Crystal  Space group  Theory  Li–Te nearest-neighbor distance [Å]  Th–Te nearest-neighbor distance [Å]  Ca–Te nearest-neighbor distance [Å]
ThCaLi₂Te₄  P2/m, no. 10  r²SCAN+rVV10  3.00  3.09  3.15